DFT results

At the DFT-r2SCAN level, the AgKO4Y2(0001) surface in P-3m1, #164 (remark: may be polar) shows a surface energy per unit area of 1.89 J/m². According to the Boltzmann equation for a metal (on r2SCAN's electron-phonon coupling, with PBEsol's spin-orbit correction), LaTh4GaAs4 in I4/m (spin-orbit: if heavy) has a phonon-limited electrical resistivity at room temperature of 35.50 μΩ-cm, an electrical resistivity due to phonon scattering at room temperature in the direction of highest conductivity (r²SCAN plus any spin-orbit coupling correction) of 30.87 μΩ-cm, a ratio of worst-direction to best-direction resistivity in r2SCAN, after any SOC correction of 1.24, an electron λ_mfp (300 K, r2SCAN, any SOC correction applied) of 7.5 nm, a r2SCAN Drude scattering time τ of electrons at room temperature, including any SOC correction of 14.4 fs and a ρ(300 K) for 8 nm × 8 nm wire (r2SCAN, SOC-corrected where applicable) of 48.7 μΩ-cm. According to DFT-HSE06, Al2AsGeK in P2/m, #10 has a calculated band gap Eg of 0.80 eV. At the DFT-r2SCAN level, AgGaP4Si2 in I-4, #82 shows a formation enthalpy of -0.26 eV/atom. According to r2SCAN+rVV10, B2S4W in R3m, #160 has a shear modulus μ of 46 GPa and an elastic modulus (E) of 109 GPa. At the r2SCAN+rVV10 level, Ca4SbBr5 in Cmmm shows a magnetization M of 0.00 μ_B/atom. At the r2SCAN+rVV10 level, AgGe2SbTe4 in R3m shows a ρ of 6.74 g/cm³, an energy relative to competing phases of 34 meV/atom and an atomization energy per atom of 3.07 eV/atom. At the DFT-r2SCAN level, Ag2BeGeS4 in I-4, #82 shows a vertical energy gap from the conduction band edge to the next band up of 0.97 eV, a minimum splitting between the top two valence bands near the VBM of 0.25 eV, a smallest principal effective mass of holes of 1.30 m_0, a hole effective mass in the heaviest direction of 1.86 m_0, an energy separation between the VBM and the opposite-spin valence band edge of 0.00 eV and an energy separation to the next band at the valence band maximum of 0.30 eV. At the DFT-HSE06 level, AlCr4 in R-3m, #166 shows a calculated smallest direct band-gap energy Eg,dir of 0.87 eV. According to r2SCAN+U with independent particles and r2SCAN+U's gap, at long wavelengths, O4RhV in I41md, #109 has a long-wavelength birefringence in the independent-particle approximation of 0.299 and a n(0) (IPA) of 4.09. At the DFT-r2SCAN level, the (302) surface of BaLa2O4 in Pnma shows a surface energy per unit area of 0.80 J/m². According to DFT-r2SCAN, CaO2Zn in R-3m, #166 has a formation enthalpy of -2.26 eV/atom. According to DFT-r2SCAN, the RuSe2Y3(150) surface in Immm, #71 has a surface energy per unit area of 0.69 J/m². At the HSE06+D3 level, B2F8Sn in P4/nnc, #126 shows a Raman scattering efficiency of the strongest peak above 50 cm⁻¹ (HSE06) of 13.1 10⁻⁹ per cm and steradian, a total Raman scattering efficiency above 50 cm⁻¹ (HSE06, LO modes excluded) of 62.0 10⁻⁹ per cm and steradian, an integrated intensity of the strongest Raman mode normalized to the total spectral area, calculated with HSE06 of 21 % and a frequency of the highest optical mode at Γ calculated with the HSE06 hybrid functional, neglecting LO–TO splitting of 1170 cm⁻¹. At the r2SCAN+rVV10 level, AsCd2I in P-4m2, #115 shows a shear modulus μ of 11 GPa and an elastic modulus (E) of 31 GPa. According to Boltzmann equation in PET-MAD, on a structure that the potential relaxed and DFT didn't, As2GeZn in I-42d, #122 (temperature: 300) has an average lattice thermal conductivity at room temperature from the Boltzmann transport equation with a machine-learned potential of 21.45 W/mK, a κph at room temperature along the most thermally conductive direction, from the BTE using a machine learning potential (MLP) of 21.47 W/mK, a lattice thermal conductivity along the least conductive direction at room temperature (BTE, machine-learned potential) of 21.44 W/mK, a max-to-min anisotropy ratio of the phonon thermal conductivity at room temperature from BTE calculations with a machine-learned force field of 1.00, an average lattice thermal conductivity without isotope scattering at room temperature from the Boltzmann transport equation with a machine-learned interatomic potential of 22.28 W/mK and a mean relative phonon linewidth at room temperature (BTE, machine-learning potential) of 0.61 %. In experiments on it, the thermal conductivity is 0.11 W/(cm K) (300 K).